Simulation summary

We ran DFT-r2SCAN on a (110)-oriented monoclinic Ge11HgTa18 surface (#5) and found that its surface energy is 1.63 J/m².

When a (331)-oriented cubic ReTa2Tc surface (#225) is calculated with DFT-r2SCAN, the surface energy is 3.56 J/m².

We ran DFT-r2SCAN on a (001)-oriented tetragonal GdGe2Ni2 surface (#139) and found that its surface energy is 1.46 J/m².

We ran DFT-r2SCAN on a (10-11)-oriented rhombohedral Ca2Rh3Zn surface (#166) and found that its surface energy is 1.36 J/m².

When a (0001)-oriented rhombohedral Sb8Te3 surface (#166) is calculated with vdW-DF3-opt2, the surface energy is 0.25 J/m².

When a (201)-oriented orthorhombic HfRhSi surface (#62) is calculated with DFT-r2SCAN, the surface energy is 2.38 J/m².

When a (10-17)-oriented rhombohedral Ge2SeTe surface (#166) is calculated with DFT-r2SCAN (remark: perhaps lowered by a distortion), the surface energy is 0.18 J/m².

When a (110)-oriented tetragonal perovskite strontium hafnium oxide surface is calculated with DFT-r2SCAN, the surface energy is 1.29 J/m².

We ran DFT-r2SCAN on a (011)-oriented orthorhombic SiTa surface (#71) and found that its surface energy is 2.13 J/m².

When a (101)-oriented surface of tetragonal zinc indium telluride (ZnIn2Te4) (#82) is calculated with DFT-r2SCAN, the surface energy is 0.35 J/m².

We ran DFT-r2SCAN on the (013) surface of Ta4BeB3 (Amm2) and found that its surface energy is 3.71 J/m².

When a (110)-oriented cubic HfO3Ra surface (#221) is calculated with DFT-r2SCAN, the surface energy is 1.50 J/m².

When a (10-11)-oriented surface of hexagonal chromium gallium carbide (Cr2GaC) (#194) is calculated with DFT-r2SCAN, the surface energy is 2.00 J/m².

We ran DFT-r2SCAN on the (10-17) surface of TlSbTe2 (R-3m) and found that its surface energy is 0.20 J/m².

We ran DFT-PBEsol on a (110)-oriented A15 Nb3Si surface (#223) and found that its surface energy is 2.35 J/m².

We ran DFT-PBEsol on a (10-11)-oriented hexagonal CuGa3Ta2 surface (#194) and found that its surface energy is 2.00 J/m².

When a (001)-oriented orthorhombic Bi2KNaO12Ti4 surface (#38) is calculated with DFT-r2SCAN (remark: may be polar), the surface energy is 1.12 J/m².

When the (100) surface of PoO2 (Fm-3m) is calculated with DFT-r2SCAN (remark: perhaps lowered by a distortion), the surface energy is 0.67 J/m².

When the (100) surface of CsLiZn3O4 (Cm) is calculated with DFT-r2SCAN (remark: may be polar), the surface energy is 0.54 J/m².

When a (100)-oriented tetragonal Al2CuMn surface (#139) is calculated with DFT-r2SCAN, the surface energy is 1.43 J/m².

We ran DFT-r2SCAN on the (110) surface of CdZnSn2As4 (I-4) and found that its surface energy is 0.61 J/m².

We ran r²SCAN+rVV10 on a (131)-oriented orthorhombic Sc3Te surface (#63) and found that its surface energy is 1.15 J/m².

When the (110) surface of CaY2S2F4 (I4/mmm) is calculated with DFT-r2SCAN, the surface energy is 0.75 J/m².

When a (20-21)-oriented hexagonal AsCrTi surface (#189) (spin-paired calculation) is calculated with DFT-PBEsol, the surface energy is 2.07 J/m².

We ran DFT-r2SCAN on a (10-14)-oriented rhombohedral HfN2Ti surface (#166) and found that its surface energy is 1.56 J/m².

When a (10-11)-oriented hexagonal MoN2Ti surface (#187) is calculated with DFT-r2SCAN, the surface energy is 2.40 J/m².

We ran DFT-r2SCAN on the (110) surface of Be2Sn2AsP3 (C2) and found that its surface energy is 1.01 J/m².

We ran DFT-r2SCAN on the (111) surface of TiTa3Si2 (Fmm2) and found that its surface energy is 2.62 J/m².

When a (310)-oriented σ-Pt4Ta11 surface is calculated with DFT-r2SCAN, the surface energy is 2.77 J/m².

We ran DFT-r2SCAN on a (311)-oriented cubic Be2CoIr surface (#225) and found that its surface energy is 2.64 J/m².

We ran DFT-PBEsol on a (11-2)-oriented monoclinic HfN4Sc5 surface (#12) and found that its surface energy is 1.40 J/m².

We ran DFT-r2SCAN on a (001)-oriented orthorhombic Ge2Pt3 surface (#62) and found that its surface energy is 1.08 J/m².